P at the bcc W Σ5 (310)[001] symmetric tilt GB (solute swapped for a W atom 1.2 Å from the plane of the boundary, one per 0.79 nm² of boundary area) was studied in DFT-r2SCAN (remark: this method missed its lab check), where its segregation energy relative to a substitutional site in bulk W (negative = favorable segregation) equals -1.87 eV.